DFT results

According to optB88-vdW//r²SCAN+rVV10, HfCl4 adsorbed on SiOCH model surface of methylated a-SiO2 (2.8 Si-CH3/nm², 1.4 OH/nm²) (simulation cell cross-section 1.45 nm²) (remark: not checked against measurements; one patch of a glass that a learned potential made; the slab may have a lower form) has a non-dissociative adsorption energy (negative if bound) of -1.02 eV.
According to rev-vdW-DF2//r²SCAN+rVV10, bis(2,4-dimethylpentadienyl)ruthenium adsorbed on a full inhibitor layer of acetylacetone (enol) (bound by Hacac + NH2* → C5H7O2* + NH3; 3.4 per nm²), less one molecule per cell, on amorphous Si3N4 with 4.3 NH2 and 4.3 NH per nm² (1.16 nm² cell) (remark: not checked against measurements; one patch of a glass that a learned potential made; the slab has a lower form) has a non-dissociative adsorption energy (negative if bound) of -0.80 eV.
According to rev-vdW-DF2//r²SCAN+rVV10, bis(cyclopentadienyl)dimethylhafnium adsorbed on a full inhibitor layer of aniline (bound by aniline → C6H6N* + ½ H2; 2.0 per nm²) on bare W(110) (1.48 nm² cell) (remark: not checked against measurements) has a non-dissociative adsorption energy (negative if bound) of -0.83 eV.
According to r²SCAN+rVV10, butyl(dimethylamino)dimethylsilane adsorbed on clean (0001) facet of Ru (simulation cell cross-section 1.01 nm²) (remark: crowded by its periodic images) has a non-dissociative adsorption energy (negative if bound) of -1.82 eV.